Relaxed structures from a DFT study of these cases:
- MoF6 adsorbed on a full inhibitor layer of acetic acid (bound by AcOH → C2H3O* + O* + ½ H2; 3.9 per nm²) on bare Mo(110)
- the reaction MoF6 → MoF5* + F* at a full inhibitor layer of acetic acid (bound by AcOH → C2H3O* + O* + ½ H2; 3.9 per nm²) on bare Mo(110)
- the reaction MoF6 → MoF4* + F* + F* at a full inhibitor layer of acetic acid (bound by AcOH → C2H3O* + O* + ½ H2; 3.9 per nm²) on bare Mo(110)
- the reaction [O]* + MoF6 → F* + [O]MoF5* at a full inhibitor layer of acetic acid (bound by AcOH → C2H3O* + O* + ½ H2; 3.9 per nm²) on bare Mo(110)
- the reaction MoF6 → MoF4* + F* + F* at a full inhibitor layer of acetic acid (bound by AcOH → C2H3O* + O* + ½ H2; 3.9 per nm²), less one molecule per cell, on bare Mo(110)

They can include metastable forms and reference structures, such as a clean host or a free molecule. Learned potentials proposed many of the starting structures, and made any amorphous part.

A slab (C10F6H15Mo89O10), relaxed in r2SCAN+rVV10 with the first 44 atoms held:
130
Lattice="12.9631 0 0 -6.1003 11.8623 0 0 0 25" pbc="T T F"
Mo 6.482 0 6
Mo 9.15 0.539 6
Mo 11.819 1.078 6
Mo 1.525 1.618 6
Mo 4.194 2.157 6
Mo 6.863 2.696 6
Mo 9.532 3.235 6
Mo -0.762 3.774 6
Mo 1.906 4.314 6
Mo 4.575 4.853 6
Mo 7.244 5.392 6
Mo -3.05 5.931 6
Mo -0.381 6.47 6
Mo 2.288 7.01 6
Mo 4.957 7.549 6
Mo 7.625 8.088 6
Mo -2.669 8.627 6
Mo 0 9.166 6
Mo 2.669 9.706 6
Mo 5.338 10.245 6
Mo -4.957 10.784 6
Mo -2.288 11.323 6
Mo 0 0 8.223
Mo 2.669 0.539 8.223
Mo 5.338 1.078 8.223
Mo 8.007 1.618 8.223
Mo 10.676 2.157 8.223
Mo 0.381 2.696 8.223
Mo 3.05 3.235 8.223
Mo 5.719 3.774 8.223
Mo 8.388 4.314 8.223
Mo -1.906 4.853 8.223
Mo 0.763 5.392 8.223
Mo 3.431 5.931 8.223
Mo 6.1 6.47 8.223
Mo 8.769 7.01 8.223
Mo -1.525 7.549 8.223
Mo 1.144 8.088 8.223
Mo 3.813 8.627 8.223
Mo 6.482 9.166 8.223
Mo -3.813 9.706 8.223
Mo -1.144 10.245 8.223
Mo 1.525 10.784 8.223
Mo 4.194 11.323 8.223
Mo 6.868 2.73 10.434
Mo 1.897 4.315 10.443
Mo 4.603 4.873 10.438
Mo 0.023 9.168 10.412
Mo 5.297 10.275 10.394
Mo -4.94 10.774 10.426
Mo 0.364 11.857 10.443
Mo 9.138 0.554 10.505
Mo 11.826 1.064 10.476
Mo 1.534 1.611 10.456
Mo 4.185 2.17 10.463
Mo 9.524 3.251 10.498
Mo -0.755 3.752 10.461
Mo 7.269 5.42 10.459
Mo 9.909 5.929 10.459
Mo -0.374 6.484 10.475
Mo 2.318 7.034 10.48
Mo 4.972 7.539 10.454
Mo 7.627 8.084 10.457
Mo -2.651 8.632 10.488
Mo 2.664 9.7 10.47
Mo -2.294 11.319 10.504
Mo 6.523 9.204 12.529
Mo 12.928 0.06 12.565
Mo 2.666 0.557 12.631
Mo 5.369 1.189 12.596
Mo 3.095 3.255 12.592
Mo 5.748 3.839 12.612
Mo 0.792 5.419 12.555
Mo -1.489 7.601 12.614
Mo 1.48 10.787 12.573
Mo 7.963 1.619 12.674
Mo 10.672 2.203 12.677
Mo 0.307 2.756 12.719
Mo 8.435 4.26 12.666
Mo -1.81 4.895 12.669
Mo 3.428 5.911 12.66
Mo 6.102 6.443 12.741
Mo 3.935 8.669 12.658
Mo -3.884 9.701 12.686
Mo -1.195 10.238 12.725
Mo 4.216 11.22 12.711
Mo 8.78 7.051 12.77
Mo 1.139 8.077 12.756
O 1.877 6.493 13.826
O 8.636 0.078 13.896
O 9.083 2.762 13.876
O -0.232 4.343 13.888
O 4.522 7.117 13.856
O 11.426 0.55 14.125
O 3.776 1.756 14.119
O 9.588 5.422 14.124
C -0.589 1.545 14.237
C 4.754 2.743 14.172
C -2.468 6.484 14.185
O 7.365 7.074 14.327
C 7.366 8.459 14.29
O -3.725 11.133 14.292
C -2.498 10.585 14.364
F 0.181 10.833 14.359
F 3.861 9.873 14.482
F 1.581 8.792 14.781
Mo 2.021 10.674 15.43
C 5.139 3.089 15.577
H 5.886 3.887 15.587
C -1.975 6.721 15.578
H -1.211 7.501 15.598
C -0.226 1.809 15.664
H 0.561 2.558 15.738
C 7.476 9.018 15.675
H 7.608 10.097 15.676
C -2.06 10.402 15.787
H -1.207 9.743 15.905
F 7.363 0.413 16.031
H -1.53 5.802 15.97
H 0.11 0.882 16.138
H 5.569 2.214 16.074
H 4.26 3.428 16.136
H -1.108 2.166 16.206
H -2.803 7.016 16.232
H 8.289 8.543 16.236
H 6.539 8.779 16.192
H -1.784 11.381 16.196
H -2.907 10.03 16.37
F 3.468 10.949 16.546
F 1.023 9.91 16.825

A slab (C10F6H15Mo89O10), relaxed in r2SCAN+rVV10 with the first 44 atoms held:
130
Lattice="12.9631 0 0 -6.1003 11.8623 0 0 0 25" pbc="T T F"
Mo 6.482 0 6
Mo 9.15 0.539 6
Mo 11.819 1.078 6
Mo 1.525 1.618 6
Mo 4.194 2.157 6
Mo 6.863 2.696 6
Mo 9.532 3.235 6
Mo -0.762 3.774 6
Mo 1.906 4.314 6
Mo 4.575 4.853 6
Mo 7.244 5.392 6
Mo -3.05 5.931 6
Mo -0.381 6.47 6
Mo 2.288 7.01 6
Mo 4.957 7.549 6
Mo 7.625 8.088 6
Mo -2.669 8.627 6
Mo 0 9.166 6
Mo 2.669 9.706 6
Mo 5.338 10.245 6
Mo -4.957 10.784 6
Mo -2.288 11.323 6
Mo 0 0 8.223
Mo 2.669 0.539 8.223
Mo 5.338 1.078 8.223
Mo 8.007 1.618 8.223
Mo 10.676 2.157 8.223
Mo 0.381 2.696 8.223
Mo 3.05 3.235 8.223
Mo 5.719 3.774 8.223
Mo 8.388 4.314 8.223
Mo -1.906 4.853 8.223
Mo 0.763 5.392 8.223
Mo 3.431 5.931 8.223
Mo 6.1 6.47 8.223
Mo 8.769 7.01 8.223
Mo -1.525 7.549 8.223
Mo 1.144 8.088 8.223
Mo 3.813 8.627 8.223
Mo 6.482 9.166 8.223
Mo -3.813 9.706 8.223
Mo -1.144 10.245 8.223
Mo 1.525 10.784 8.223
Mo 4.194 11.323 8.223
Mo 11.835 1.055 10.447
Mo 1.878 4.324 10.422
Mo 9.905 5.903 10.423
Mo 2.307 7.027 10.443
Mo 0.019 9.162 10.356
Mo 2.677 9.713 10.447
Mo 5.354 10.252 10.412
Mo -4.906 10.776 10.444
Mo 9.169 0.55 10.492
Mo 1.527 1.614 10.453
Mo 4.168 2.164 10.476
Mo 6.855 2.697 10.517
Mo 9.51 3.243 10.524
Mo -0.764 3.735 10.454
Mo 4.601 4.862 10.451
Mo 7.27 5.406 10.491
Mo -0.392 6.466 10.454
Mo 4.974 7.55 10.49
Mo 7.616 8.09 10.487
Mo -2.65 8.627 10.475
Mo -2.27 11.352 10.492
Mo 0.395 11.861 10.461
Mo 0.754 5.423 12.544
Mo 1.47 10.711 12.548
Mo 12.92 0.04 12.564
Mo 3.045 3.277 12.568
Mo 5.66 3.851 12.586
Mo -1.878 4.877 12.645
Mo -1.504 7.631 12.588
Mo 1.12 8.09 12.624
Mo 3.909 8.713 12.594
Mo -1.124 10.268 12.635
Mo 2.633 0.558 12.718
Mo 7.95 1.632 12.738
Mo 10.686 2.165 12.676
Mo 0.232 2.769 12.702
Mo 3.356 5.915 12.666
Mo 8.871 7.021 12.719
Mo 6.601 9.226 12.651
Mo -3.886 9.763 12.679
Mo 4.19 11.254 12.674
Mo 5.364 1.084 12.816
Mo 8.307 4.4 12.781
Mo 6.022 6.504 12.766
O 1.809 6.619 13.804
O 4.407 7.173 13.803
O 2.609 11.792 13.763
O -0.27 4.354 13.863
O 11.461 0.512 14.142
O 9.203 2.702 14.078
C -0.517 1.472 14.243
O 2.948 2.017 14.24
C 4.298 2.358 14.191
O 9.585 5.487 14.205
C -2.382 6.459 14.169
C 8.019 8.266 14.237
O 6.665 7.922 14.255
O -3.432 11.041 14.334
C -2.062 11.024 14.342
F 6.713 1.367 14.405
F 7.515 4.194 14.875
H 5.578 3.669 15.372
C 4.731 2.994 15.481
C -1.752 6.707 15.506
H -1.151 7.621 15.486
C 0.007 1.619 15.634
C 8.455 8.607 15.633
H 0.721 2.439 15.697
H -3.464 8.903 15.677
C -1.523 11.273 15.718
H -0.453 11.47 15.719
H -1.098 5.865 15.752
H 0.514 0.693 15.926
Mo 8.935 3.194 15.923
H 3.887 3.545 15.903
F 10.76 3.659 15.875
H 7.839 9.415 16.04
H 4.043 0.24 16.193
H 5.055 2.231 16.195
H -0.821 1.806 16.32
H -2.513 6.785 16.284
H 8.306 7.722 16.263
H -1.715 10.381 16.327
F 9.584 1.572 16.542
F 7.446 2.553 16.831
F 8.902 4.714 17

A slab (C10F6H15Mo89O10, net moment 1.8 μB), relaxed in r2SCAN+rVV10 with the first 44 atoms held:
130
Lattice="12.9631 0 0 -6.1003 11.8623 0 0 0 25" pbc="T T F"
Mo 6.482 0 6
Mo 9.15 0.539 6
Mo 11.819 1.078 6
Mo 1.525 1.618 6
Mo 4.194 2.157 6
Mo 6.863 2.696 6
Mo 9.532 3.235 6
Mo -0.762 3.774 6
Mo 1.906 4.314 6
Mo 4.575 4.853 6
Mo 7.244 5.392 6
Mo -3.05 5.931 6
Mo -0.381 6.47 6
Mo 2.288 7.01 6
Mo 4.957 7.549 6
Mo 7.625 8.088 6
Mo -2.669 8.627 6
Mo 0 9.166 6
Mo 2.669 9.706 6
Mo 5.338 10.245 6
Mo -4.957 10.784 6
Mo -2.288 11.323 6
Mo 0 0 8.223
Mo 2.669 0.539 8.223
Mo 5.338 1.078 8.223
Mo 8.007 1.618 8.223
Mo 10.676 2.157 8.223
Mo 0.381 2.696 8.223
Mo 3.05 3.235 8.223
Mo 5.719 3.774 8.223
Mo 8.388 4.314 8.223
Mo -1.906 4.853 8.223
Mo 0.763 5.392 8.223
Mo 3.431 5.931 8.223
Mo 6.1 6.47 8.223
Mo 8.769 7.01 8.223
Mo -1.525 7.549 8.223
Mo 1.144 8.088 8.223
Mo 3.813 8.627 8.223
Mo 6.482 9.166 8.223
Mo -3.813 9.706 8.223
Mo -1.144 10.245 8.223
Mo 1.525 10.784 8.223
Mo 4.194 11.323 8.223
Mo 6.868 2.728 10.439
Mo 1.898 4.316 10.443
Mo 4.603 4.873 10.44
Mo 0.016 9.16 10.404
Mo 5.298 10.276 10.394
Mo -4.94 10.774 10.426
Mo 9.143 0.562 10.496
Mo 11.827 1.065 10.478
Mo 1.534 1.611 10.457
Mo 4.187 2.166 10.465
Mo 9.527 3.252 10.497
Mo -0.753 3.755 10.461
Mo 7.27 5.418 10.46
Mo 9.909 5.928 10.46
Mo -0.376 6.482 10.47
Mo 2.32 7.038 10.482
Mo 4.972 7.539 10.46
Mo 7.627 8.083 10.458
Mo -2.652 8.633 10.49
Mo 2.67 9.705 10.469
Mo -2.297 11.319 10.506
Mo 0.368 11.848 10.454
Mo 6.524 9.203 12.525
Mo 1.453 10.804 12.525
Mo 12.927 0.062 12.568
Mo 2.663 0.551 12.635
Mo 5.364 1.192 12.61
Mo 3.094 3.263 12.595
Mo 5.754 3.835 12.614
Mo 0.793 5.43 12.556
Mo -1.491 7.604 12.616
Mo 7.966 1.607 12.667
Mo 10.682 2.207 12.677
Mo 0.311 2.763 12.723
Mo 8.438 4.246 12.67
Mo -1.81 4.901 12.669
Mo 3.431 5.915 12.664
Mo 6.105 6.44 12.744
Mo 1.142 8.088 12.725
Mo 3.948 8.672 12.682
Mo -3.881 9.704 12.692
Mo -1.201 10.241 12.733
Mo 4.206 11.223 12.728
Mo 8.782 7.048 12.773
O 1.872 6.52 13.818
O 8.645 0.033 13.863
O 9.091 2.742 13.876
O -0.227 4.35 13.889
O 4.529 7.106 13.867
O 11.427 0.574 14.117
O 3.764 1.764 14.115
O 9.59 5.419 14.125
C -0.575 1.553 14.242
C 4.743 2.752 14.175
C -2.471 6.486 14.189
O 7.369 7.074 14.325
C 7.378 8.462 14.286
F 0.206 10.771 14.339
O -3.719 11.13 14.302
C -2.484 10.6 14.38
F 3.994 9.897 14.47
F 1.704 8.9 14.681
C 5.117 3.1 15.582
H 5.853 3.908 15.597
C -1.986 6.731 15.583
H -1.236 7.524 15.606
Mo 2.039 10.72 15.578
C -0.217 1.803 15.672
C 7.483 9.021 15.672
H 7.607 10.1 15.672
H 0.564 2.559 15.757
C -2.04 10.443 15.804
H -1.182 9.79 15.932
H -1.526 5.819 15.977
H 0.127 0.873 16.136
H 5.558 2.229 16.078
H 4.233 3.425 16.139
F 7.181 0.335 16.198
H 11.86 2.143 16.217
H -2.821 7.01 16.234
H 8.3 8.553 16.232
H 6.549 8.774 16.188
H -1.765 11.43 16.194
H -2.882 10.079 16.397
F 3.523 11.214 16.569
F 1.29 9.717 17.01

A slab (C10F6H15Mo89O10, net moment 1 μB), relaxed in r2SCAN+rVV10 with the first 44 atoms held:
130
Lattice="12.9631 0 0 -6.1003 11.8623 0 0 0 25" pbc="T T F"
Mo 6.482 0 6
Mo 9.15 0.539 6
Mo 11.819 1.078 6
Mo 1.525 1.618 6
Mo 4.194 2.157 6
Mo 6.863 2.696 6
Mo 9.532 3.235 6
Mo -0.762 3.774 6
Mo 1.906 4.314 6
Mo 4.575 4.853 6
Mo 7.244 5.392 6
Mo -3.05 5.931 6
Mo -0.381 6.47 6
Mo 2.288 7.01 6
Mo 4.957 7.549 6
Mo 7.625 8.088 6
Mo -2.669 8.627 6
Mo 0 9.166 6
Mo 2.669 9.706 6
Mo 5.338 10.245 6
Mo -4.957 10.784 6
Mo -2.288 11.323 6
Mo 0 0 8.223
Mo 2.669 0.539 8.223
Mo 5.338 1.078 8.223
Mo 8.007 1.618 8.223
Mo 10.676 2.157 8.223
Mo 0.381 2.696 8.223
Mo 3.05 3.235 8.223
Mo 5.719 3.774 8.223
Mo 8.388 4.314 8.223
Mo -1.906 4.853 8.223
Mo 0.763 5.392 8.223
Mo 3.431 5.931 8.223
Mo 6.1 6.47 8.223
Mo 8.769 7.01 8.223
Mo -1.525 7.549 8.223
Mo 1.144 8.088 8.223
Mo 3.813 8.627 8.223
Mo 6.482 9.166 8.223
Mo -3.813 9.706 8.223
Mo -1.144 10.245 8.223
Mo 1.525 10.784 8.223
Mo 4.194 11.323 8.223
Mo 11.837 1.054 10.446
Mo 1.878 4.324 10.423
Mo 9.902 5.903 10.426
Mo 2.307 7.028 10.442
Mo 0.018 9.163 10.357
Mo 2.677 9.714 10.447
Mo 5.354 10.252 10.413
Mo -4.906 10.775 10.443
Mo 9.169 0.55 10.491
Mo 1.526 1.614 10.453
Mo 4.168 2.164 10.477
Mo 6.855 2.7 10.517
Mo 9.512 3.242 10.523
Mo -0.765 3.736 10.454
Mo 4.601 4.863 10.45
Mo 7.269 5.408 10.488
Mo -0.392 6.465 10.454
Mo 4.973 7.551 10.489
Mo 7.615 8.092 10.486
Mo -2.65 8.627 10.475
Mo -2.271 11.353 10.492
Mo 0.394 11.859 10.457
Mo 0.754 5.425 12.544
Mo 1.47 10.713 12.548
Mo 12.919 0.041 12.564
Mo 3.048 3.279 12.57
Mo 5.664 3.854 12.586
Mo -1.876 4.878 12.647
Mo -1.503 7.631 12.59
Mo 1.121 8.09 12.622
Mo 3.91 8.714 12.594
Mo -1.124 10.269 12.634
Mo 2.63 0.558 12.716
Mo 7.942 1.63 12.729
Mo 10.683 2.17 12.676
Mo 0.229 2.767 12.704
Mo 3.357 5.914 12.666
Mo 8.871 7.016 12.717
Mo 6.601 9.227 12.65
Mo -3.886 9.765 12.679
Mo 4.19 11.257 12.673
Mo 5.361 1.086 12.816
Mo 8.309 4.394 12.806
Mo 6.024 6.502 12.765
O 1.81 6.62 13.804
O 4.408 7.173 13.801
O 2.609 11.798 13.761
O -0.266 4.356 13.862
O 9.18 2.729 14.022
O 11.463 0.513 14.142
C -0.52 1.476 14.246
O 2.942 2.015 14.24
C 4.293 2.348 14.196
O 9.57 5.515 14.212
C -2.378 6.461 14.173
C 8.021 8.27 14.234
O 6.668 7.921 14.252
O -3.434 11.042 14.336
C -2.065 11.017 14.344
F 6.712 1.372 14.401
F 7.501 4.214 14.885
H 5.571 3.66 15.377
C 4.726 2.983 15.486
C -1.746 6.706 15.509
H -1.138 7.616 15.49
C -0.003 1.629 15.639
C 8.459 8.603 15.631
H 0.709 2.451 15.703
H -3.46 8.898 15.676
C -1.522 11.26 15.719
H -0.452 11.458 15.717
F 10.741 3.663 15.825
H -1.099 5.859 15.754
H 0.504 0.704 15.937
Mo 8.91 3.188 15.937
H 3.881 3.531 15.911
H 7.843 9.409 16.042
H 4.045 0.223 16.199
H 5.053 2.22 16.198
H -0.836 1.816 16.319
H -2.507 6.786 16.288
H 8.309 7.715 16.256
H -1.711 10.365 16.325
F 9.573 1.557 16.532
F 7.43 2.513 16.849
F 8.902 4.701 17.027

A slab (C10F6H15Mo89O10), relaxed in r2SCAN+rVV10 with the first 44 atoms held:
130
Lattice="12.9631 0 0 -6.1003 11.8623 0 0 0 25" pbc="T T F"
Mo 6.482 0 6
Mo 9.15 0.539 6
Mo 11.819 1.078 6
Mo 1.525 1.618 6
Mo 4.194 2.157 6
Mo 6.863 2.696 6
Mo 9.532 3.235 6
Mo -0.762 3.774 6
Mo 1.906 4.314 6
Mo 4.575 4.853 6
Mo 7.244 5.392 6
Mo -3.05 5.931 6
Mo -0.381 6.47 6
Mo 2.288 7.01 6
Mo 4.957 7.549 6
Mo 7.625 8.088 6
Mo -2.669 8.627 6
Mo 0 9.166 6
Mo 2.669 9.706 6
Mo 5.338 10.245 6
Mo -4.957 10.784 6
Mo -2.288 11.323 6
Mo 0 0 8.223
Mo 2.669 0.539 8.223
Mo 5.338 1.078 8.223
Mo 8.007 1.618 8.223
Mo 10.676 2.157 8.223
Mo 0.381 2.696 8.223
Mo 3.05 3.235 8.223
Mo 5.719 3.774 8.223
Mo 8.388 4.314 8.223
Mo -1.906 4.853 8.223
Mo 0.763 5.392 8.223
Mo 3.431 5.931 8.223
Mo 6.1 6.47 8.223
Mo 8.769 7.01 8.223
Mo -1.525 7.549 8.223
Mo 1.144 8.088 8.223
Mo 3.813 8.627 8.223
Mo 6.482 9.166 8.223
Mo -3.813 9.706 8.223
Mo -1.144 10.245 8.223
Mo 1.525 10.784 8.223
Mo 4.194 11.323 8.223
Mo 11.845 1.069 10.441
Mo 1.878 4.322 10.418
Mo 4.599 4.84 10.433
Mo 9.897 5.934 10.443
Mo 0.049 9.173 10.424
Mo 5.319 10.249 10.449
Mo 0.373 11.813 10.409
Mo 9.152 0.538 10.464
Mo 1.526 1.62 10.453
Mo 4.17 2.158 10.454
Mo 6.856 2.689 10.471
Mo 9.532 3.255 10.491
Mo -0.769 3.751 10.454
Mo 7.272 5.398 10.452
Mo -0.388 6.481 10.458
Mo 2.325 7.029 10.495
Mo 4.978 7.534 10.495
Mo 7.62 8.109 10.475
Mo -2.637 8.644 10.499
Mo 2.678 9.695 10.497
Mo -4.917 10.782 10.452
Mo -2.302 11.339 10.483
Mo -0.031 0.063 12.542
Mo 0.753 5.407 12.545
Mo 5.361 1.085 12.646
Mo 7.9 1.583 12.589
Mo 3.061 3.269 12.581
Mo 5.721 3.805 12.606
Mo -1.477 7.58 12.596
Mo 6.585 9.192 12.603
Mo 4.16 11.37 12.594
Mo 2.654 0.609 12.724
Mo 10.572 2.189 12.654
Mo 0.215 2.756 12.711
Mo 8.4 4.284 12.691
Mo -1.854 4.91 12.662
Mo 3.398 5.871 12.654
Mo 6.068 6.411 12.665
Mo 8.842 7.044 12.732
Mo 1.176 8.03 12.683
Mo 4 8.658 12.738
Mo -3.859 9.772 12.732
Mo -1.123 10.232 12.718
Mo 1.504 10.836 12.675
O 1.825 6.48 13.822
O 4.553 6.993 13.836
O 8.995 2.702 13.856
O -0.276 4.341 13.887
O 11.448 0.489 14.111
C 4.566 2.395 14.113
O 7.154 7.614 14.077
C -0.598 1.505 14.217
O 9.478 5.479 14.21
C -2.461 6.424 14.168
O 3.214 2.078 14.286
C 8.11 8.613 14.275
F 0.376 10.053 14.254
C -2.151 11.085 14.329
O 2.857 11.184 14.287
F 2.541 8.737 14.447
O -3.515 11.141 14.351
F 4.935 9.553 14.63
H 5.955 3.864 14.959
C 5.154 3.158 15.272
C -1.899 6.76 15.515
H -1.224 7.621 15.454
C -0.163 1.729 15.631
H 0.649 2.454 15.683
C 8.269 8.86 15.745
C -1.579 11.396 15.686
H -0.512 11.604 15.665
H 4.387 3.739 15.791
Mo 3.322 10.184 15.764
H -1.321 5.908 15.884
H 5.649 2.475 15.97
H -3.758 9.361 15.977
H 3.971 0.373 16.12
H 0.167 0.783 16.072
H 7.445 9.493 16.091
H -1.01 2.098 16.22
H -2.695 6.988 16.228
H 8.204 7.913 16.286
H -1.727 10.529 16.341
F 1.768 10.595 16.703
F 4.382 11.344 16.748
F 3.631 8.66 16.777

A slab (C10F6H15Mo89O10, net moment 2 μB), relaxed in r2SCAN+rVV10 with the first 44 atoms held:
130
Lattice="12.9631 0 0 -6.1003 11.8623 0 0 0 25" pbc="T T F"
Mo 6.482 0 6
Mo 9.15 0.539 6
Mo 11.819 1.078 6
Mo 1.525 1.618 6
Mo 4.194 2.157 6
Mo 6.863 2.696 6
Mo 9.532 3.235 6
Mo -0.762 3.774 6
Mo 1.906 4.314 6
Mo 4.575 4.853 6
Mo 7.244 5.392 6
Mo -3.05 5.931 6
Mo -0.381 6.47 6
Mo 2.288 7.01 6
Mo 4.957 7.549 6
Mo 7.625 8.088 6
Mo -2.669 8.627 6
Mo 0 9.166 6
Mo 2.669 9.706 6
Mo 5.338 10.245 6
Mo -4.957 10.784 6
Mo -2.288 11.323 6
Mo 0 0 8.223
Mo 2.669 0.539 8.223
Mo 5.338 1.078 8.223
Mo 8.007 1.618 8.223
Mo 10.676 2.157 8.223
Mo 0.381 2.696 8.223
Mo 3.05 3.235 8.223
Mo 5.719 3.774 8.223
Mo 8.388 4.314 8.223
Mo -1.906 4.853 8.223
Mo 0.763 5.392 8.223
Mo 3.431 5.931 8.223
Mo 6.1 6.47 8.223
Mo 8.769 7.01 8.223
Mo -1.525 7.549 8.223
Mo 1.144 8.088 8.223
Mo 3.813 8.627 8.223
Mo 6.482 9.166 8.223
Mo -3.813 9.706 8.223
Mo -1.144 10.245 8.223
Mo 1.525 10.784 8.223
Mo 4.194 11.323 8.223
Mo 1.537 1.625 10.45
Mo -0.766 3.754 10.445
Mo 1.885 4.33 10.421
Mo 4.599 4.85 10.44
Mo 9.888 5.93 10.444
Mo -0.404 6.465 10.445
Mo 0.028 9.168 10.4
Mo 5.331 10.262 10.438
Mo 0.388 11.818 10.427
Mo 9.149 0.545 10.503
Mo 11.834 1.066 10.465
Mo 4.184 2.164 10.453
Mo 6.856 2.712 10.451
Mo 9.52 3.244 10.502
Mo 7.266 5.402 10.452
Mo 2.323 7.033 10.477
Mo 4.988 7.537 10.488
Mo 7.621 8.112 10.466
Mo -2.637 8.644 10.5
Mo 2.697 9.709 10.496
Mo -4.909 10.789 10.454
Mo -2.288 11.338 10.499
Mo -0.006 0.084 12.545
Mo 0.761 5.419 12.545
Mo 5.378 1.117 12.622
Mo 3.073 3.279 12.586
Mo 5.749 3.809 12.615
Mo -1.484 7.62 12.593
Mo 1.104 8.026 12.609
Mo 6.587 9.189 12.58
Mo 1.44 10.796 12.634
Mo 2.666 0.634 12.735
Mo 7.943 1.567 12.679
Mo 10.643 2.216 12.65
Mo 0.259 2.782 12.694
Mo 8.412 4.258 12.701
Mo -1.856 4.924 12.655
Mo 3.399 5.888 12.664
Mo 6.062 6.43 12.677
Mo 8.837 7.034 12.734
Mo 4.023 8.685 12.694
Mo -3.867 9.773 12.736
Mo 4.313 11.235 12.746
Mo -1.141 10.257 12.774
O 1.829 6.54 13.798
O 4.526 7.062 13.844
O 9.074 2.731 13.877
O -0.27 4.364 13.883
O 8.713 0.011 13.962
F 2.251 9.074 13.986
C 4.593 2.394 14.113
O 7.104 7.674 14.083
O 11.52 0.573 14.163
C -0.512 1.567 14.236
O 9.457 5.493 14.204
C -2.456 6.418 14.165
O 3.243 2.101 14.3
C 8.123 8.61 14.27
O -3.613 11.156 14.342
F 0.318 10.484 14.37
C -2.252 11.089 14.368
F 4.323 10.136 14.666
H 5.99 3.885 14.917
C 5.226 3.144 15.255
C -1.886 6.719 15.516
H -1.191 7.563 15.469
C -0.059 1.824 15.637
H 0.74 2.564 15.666
C 8.316 8.841 15.739
C -1.748 11.455 15.74
H 4.474 3.694 15.827
Mo 2.782 11.208 15.795
H -0.736 11.846 15.75
H 5.787 2.462 15.904
H -1.328 5.847 15.873
H -3.685 9.295 15.958
H 0.295 0.89 16.084
H 7.53 9.51 16.105
H 3.66 0.312 16.184
H -0.907 2.18 16.231
H -2.676 6.951 16.234
H 8.22 7.893 16.275
H -1.744 10.555 16.366
F 7.515 0.491 16.466
F 2.375 9.604 16.616
F 10.186 0.278 16.725
